Relaxed structures from a DFT study of HCl adsorbed on Ru/Si-terminated CsCl-type RuSi(110) precovered with 6.2 P per nm²

They can include metastable forms and reference structures, such as a clean host or a free molecule. Learned potentials proposed many of the starting structures, and made any amorphous part.

A slab (ClHP6Ru32Si32), relaxed in rev-vdW-DF2 with the first 32 atoms held:
72
Lattice="10.1525 0 0 -3.3842 9.5719 0 0 0 22.5" pbc="T T F"
Ru 0.846 1.196 6
Si 3.384 1.196 6
Ru 5.922 1.196 6
Si 8.46 1.196 6
Si 0 3.59 6
Ru 2.538 3.59 6
Si 5.076 3.59 6
Ru 7.614 3.59 6
Ru -0.846 5.982 6
Si 1.692 5.982 6
Ru 4.23 5.982 6
Si 6.768 5.982 6
Si -1.692 8.375 6
Ru 0.846 8.375 6
Si 3.384 8.375 6
Ru 5.922 8.375 6
Si 0 0 8.072
Ru 2.538 0 8.072
Si 5.076 0 8.072
Ru 7.614 0 8.072
Ru -0.846 2.393 8.072
Si 1.692 2.393 8.072
Ru 4.23 2.393 8.072
Si 6.768 2.393 8.072
Si -1.692 4.786 8.072
Ru 0.846 4.786 8.072
Si 3.384 4.786 8.072
Ru 5.922 4.786 8.072
Ru -2.538 7.179 8.072
Si 0 7.179 8.072
Ru 2.538 7.179 8.072
Si 5.076 7.179 8.072
Ru 0.839 1.188 10.114
Ru 5.908 1.204 10.135
Ru 7.603 3.601 10.135
Ru -0.834 5.971 10.134
Ru 0.861 8.367 10.134
Ru 5.928 8.385 10.114
Si 3.348 1.204 10.163
Si 8.472 1.188 10.193
Si 0.019 3.558 10.163
Ru 2.544 3.597 10.151
Si 5.104 3.57 10.167
Si 1.664 6.002 10.166
Ru 4.225 5.974 10.151
Si 6.75 6.014 10.163
Si -1.703 8.383 10.19
Si 3.42 8.368 10.163
Si 5.076 0 12.109
Si -1.692 4.786 12.109
Si 3.384 4.786 12.115
Ru 2.562 0.084 12.183
Ru -0.776 2.439 12.189
Si 1.7 2.404 12.244
Si 6.82 2.356 12.227
Ru 7.544 7.129 12.183
Si -0.054 7.217 12.228
Si 5.068 7.168 12.244
Ru 4.209 9.491 12.188
Ru 4.244 2.401 12.274
Ru 0.848 4.801 12.272
Ru 5.92 4.77 12.273
Ru 2.524 7.172 12.272
Si -3.378 9.568 12.272
P 4.054 0.685 14.067
P -0.704 4.059 14.068
P 4.396 4.071 14.084
P 2.373 5.501 14.083
P 7.474 5.522 14.068
P 2.708 8.883 14.068
H 8.965 0.862 14.795
Cl 9.354 0.568 16.005

A slab (ClHP6Ru32Si32), relaxed in rev-vdW-DF2 with the first 32 atoms held:
72
Lattice="10.1525 0 0 -3.3842 9.5719 0 0 0 22.5" pbc="T T F"
Ru 0.846 1.196 6
Si 3.384 1.196 6
Ru 5.922 1.196 6
Si 8.46 1.196 6
Si 0 3.59 6
Ru 2.538 3.59 6
Si 5.076 3.59 6
Ru 7.614 3.59 6
Ru -0.846 5.982 6
Si 1.692 5.982 6
Ru 4.23 5.982 6
Si 6.768 5.982 6
Si -1.692 8.375 6
Ru 0.846 8.375 6
Si 3.384 8.375 6
Ru 5.922 8.375 6
Si 0 0 8.072
Ru 2.538 0 8.072
Si 5.076 0 8.072
Ru 7.614 0 8.072
Ru -0.846 2.393 8.072
Si 1.692 2.393 8.072
Ru 4.23 2.393 8.072
Si 6.768 2.393 8.072
Si -1.692 4.786 8.072
Ru 0.846 4.786 8.072
Si 3.384 4.786 8.072
Ru 5.922 4.786 8.072
Ru -2.538 7.179 8.072
Si 0 7.179 8.072
Ru 2.538 7.179 8.072
Si 5.076 7.179 8.072
Ru 0.841 1.187 10.115
Ru 5.908 1.206 10.133
Ru 7.601 3.602 10.134
Ru -0.834 5.971 10.135
Ru 4.223 5.975 10.149
Ru 0.861 8.366 10.131
Ru 5.928 8.386 10.113
Si 3.348 1.205 10.163
Si 8.474 1.187 10.193
Si 0.019 3.556 10.165
Ru 2.545 3.596 10.153
Si 5.104 3.571 10.167
Si 1.663 6 10.167
Si 6.749 6.016 10.162
Si -1.705 8.385 10.193
Si 3.421 8.368 10.162
Si 3.382 4.785 12.115
Si 8.457 4.788 12.107
Si 1.699 9.565 12.098
Ru 2.568 0.084 12.183
Ru -0.779 2.443 12.183
Si 6.823 2.356 12.228
Ru 7.541 7.133 12.184
Si -0.055 7.214 12.227
Si 5.065 7.166 12.239
Ru 4.205 9.486 12.186
Si 0.005 0.008 12.287
Si 1.699 2.402 12.261
Ru 4.249 2.396 12.279
Ru 0.847 4.799 12.276
Ru 5.916 4.774 12.269
Ru 2.522 7.17 12.271
P 4.072 0.676 14.055
P -0.711 4.051 14.065
P 4.397 4.074 14.082
P 2.369 5.501 14.084
P 7.472 5.517 14.063
P 2.711 8.879 14.071
H 2.639 1.558 15.685
Cl 1.609 2.287 16.05

A slab (ClHP6Ru32Si32), relaxed in rev-vdW-DF2 with the first 32 atoms held:
72
Lattice="10.1525 0 0 -3.3842 9.5719 0 0 0 22.5" pbc="T T F"
Ru 0.846 1.196 6
Si 3.384 1.196 6
Ru 5.922 1.196 6
Si 8.46 1.196 6
Si 0 3.59 6
Ru 2.538 3.59 6
Si 5.076 3.59 6
Ru 7.614 3.59 6
Ru -0.846 5.982 6
Si 1.692 5.982 6
Ru 4.23 5.982 6
Si 6.768 5.982 6
Si -1.692 8.375 6
Ru 0.846 8.375 6
Si 3.384 8.375 6
Ru 5.922 8.375 6
Si 0 0 8.072
Ru 2.538 0 8.072
Si 5.076 0 8.072
Ru 7.614 0 8.072
Ru -0.846 2.393 8.072
Si 1.692 2.393 8.072
Ru 4.23 2.393 8.072
Si 6.768 2.393 8.072
Si -1.692 4.786 8.072
Ru 0.846 4.786 8.072
Si 3.384 4.786 8.072
Ru 5.922 4.786 8.072
Ru -2.538 7.179 8.072
Si 0 7.179 8.072
Ru 2.538 7.179 8.072
Si 5.076 7.179 8.072
Ru 0.84 1.186 10.114
Ru 5.908 1.204 10.134
Ru 2.542 3.597 10.149
Ru 7.602 3.601 10.134
Ru -0.833 5.97 10.137
Ru 4.225 5.976 10.149
Ru 0.862 8.367 10.137
Ru 5.93 8.385 10.114
Si 3.349 1.202 10.164
Si 8.474 1.187 10.19
Si 0.018 3.557 10.163
Si 5.106 3.568 10.163
Si 1.663 6.003 10.168
Si 6.752 6.014 10.164
Si -1.703 8.383 10.194
Si 3.421 8.369 10.163
Si 5.076 0 12.108
Si -1.692 4.786 12.108
Si 3.391 4.78 12.104
Ru 2.562 0.084 12.187
Ru -0.776 2.441 12.184
Si 1.7 2.403 12.24
Si 6.822 2.355 12.227
Ru 7.544 7.129 12.187
Si -0.054 7.217 12.242
Si 5.07 7.168 12.24
Ru 4.208 9.489 12.184
Si 0.001 -0.001 12.286
Ru 4.246 2.402 12.271
Ru 0.853 4.8 12.278
Ru 5.919 4.769 12.271
Ru 2.526 7.168 12.277
P 4.058 0.689 14.066
P -0.71 4.046 14.063
P 4.399 4.068 14.086
P 2.386 5.492 14.071
P 7.471 5.518 14.066
P 2.716 8.892 14.063
H 0.982 6.478 15.765
Cl -0.053 7.212 16.093

A slab (ClHP6Ru32Si32), relaxed in rev-vdW-DF2 with the first 32 atoms held:
72
Lattice="10.1525 0 0 -3.3842 9.5719 0 0 0 22.5" pbc="T T F"
Ru 0.846 1.196 6
Si 3.384 1.196 6
Ru 5.922 1.196 6
Si 8.46 1.196 6
Si 0 3.59 6
Ru 2.538 3.59 6
Si 5.076 3.59 6
Ru 7.614 3.59 6
Ru -0.846 5.982 6
Si 1.692 5.982 6
Ru 4.23 5.982 6
Si 6.768 5.982 6
Si -1.692 8.375 6
Ru 0.846 8.375 6
Si 3.384 8.375 6
Ru 5.922 8.375 6
Si 0 0 8.072
Ru 2.538 0 8.072
Si 5.076 0 8.072
Ru 7.614 0 8.072
Ru -0.846 2.393 8.072
Si 1.692 2.393 8.072
Ru 4.23 2.393 8.072
Si 6.768 2.393 8.072
Si -1.692 4.786 8.072
Ru 0.846 4.786 8.072
Si 3.384 4.786 8.072
Ru 5.922 4.786 8.072
Ru -2.538 7.179 8.072
Si 0 7.179 8.072
Ru 2.538 7.179 8.072
Si 5.076 7.179 8.072
Ru 0.838 1.188 10.116
Ru 5.909 1.203 10.136
Ru 2.545 3.596 10.15
Ru 7.604 3.599 10.136
Ru -0.835 5.971 10.132
Ru 4.226 5.973 10.15
Ru 0.86 8.369 10.132
Ru 5.927 8.386 10.116
Si 3.348 1.203 10.164
Si 8.473 1.188 10.197
Si 0.018 3.558 10.164
Si 5.105 3.57 10.166
Si 1.664 6.003 10.161
Si 6.75 6.014 10.164
Si -1.705 8.384 10.19
Si 3.42 8.369 10.164
Si 5.076 -0.001 12.108
Si -1.692 4.786 12.108
Si 3.386 4.785 12.114
Ru 2.561 0.082 12.184
Ru -0.775 2.441 12.194
Si 1.701 2.405 12.241
Si 6.819 2.357 12.227
Ru 7.545 7.13 12.184
Si -0.054 7.217 12.225
Si 5.068 7.167 12.241
Ru 4.208 9.488 12.194
Si 0.001 -0.001 12.287
Ru 4.245 2.4 12.274
Ru 0.849 4.804 12.265
Ru 5.921 4.77 12.274
Ru 2.522 7.17 12.265
P 4.054 0.682 14.066
P -0.689 4.075 14.065
P 4.399 4.069 14.084
P 2.374 5.501 14.078
P 7.477 5.523 14.067
P 2.698 8.864 14.065
H 7.885 1.638 15.061
Cl 7.134 2.132 16.002

A slab (ClHP6Ru32Si32), relaxed in rev-vdW-DF2 with the first 32 atoms held:
72
Lattice="10.1525 0 0 -3.3842 9.5719 0 0 0 22.5" pbc="T T F"
Ru 0.846 1.196 6
Si 3.384 1.196 6
Ru 5.922 1.196 6
Si 8.46 1.196 6
Si 0 3.59 6
Ru 2.538 3.59 6
Si 5.076 3.59 6
Ru 7.614 3.59 6
Ru -0.846 5.982 6
Si 1.692 5.982 6
Ru 4.23 5.982 6
Si 6.768 5.982 6
Si -1.692 8.375 6
Ru 0.846 8.375 6
Si 3.384 8.375 6
Ru 5.922 8.375 6
Si 0 0 8.072
Ru 2.538 0 8.072
Si 5.076 0 8.072
Ru 7.614 0 8.072
Ru -0.846 2.393 8.072
Si 1.692 2.393 8.072
Ru 4.23 2.393 8.072
Si 6.768 2.393 8.072
Si -1.692 4.786 8.072
Ru 0.846 4.786 8.072
Si 3.384 4.786 8.072
Ru 5.922 4.786 8.072
Ru -2.538 7.179 8.072
Si 0 7.179 8.072
Ru 2.538 7.179 8.072
Si 5.076 7.179 8.072
Ru 0.838 1.189 10.115
Ru 5.907 1.204 10.134
Ru 7.603 3.6 10.135
Ru -0.834 5.971 10.135
Ru 0.862 8.367 10.133
Ru 5.929 8.385 10.112
Si 3.349 1.204 10.163
Si 8.473 1.189 10.194
Si 0.019 3.559 10.164
Ru 2.544 3.597 10.151
Si 5.104 3.569 10.167
Si 1.664 6.003 10.166
Ru 4.225 5.974 10.15
Si 6.75 6.015 10.163
Si -1.704 8.384 10.19
Si 3.42 8.368 10.162
Si 3.384 4.786 12.115
Si 8.459 4.784 12.109
Si 1.692 9.571 12.109
Ru 2.563 0.083 12.182
Ru -0.776 2.438 12.194
Si 1.699 2.403 12.245
Si 6.821 2.355 12.228
Ru 7.543 7.13 12.184
Si -0.053 7.218 12.228
Si 5.068 7.167 12.242
Ru 4.207 9.488 12.182
Ru 4.244 2.401 12.275
Ru 0.848 4.802 12.271
Ru 5.92 4.77 12.272
Ru 2.524 7.171 12.273
Si -3.38 9.568 12.276
P 4.055 0.684 14.067
P -0.701 4.072 14.07
P 4.397 4.072 14.084
P 2.374 5.502 14.083
P 7.471 5.524 14.068
P 2.713 8.887 14.067
H 9.354 1.303 14.86
Cl 9.592 0.613 15.944
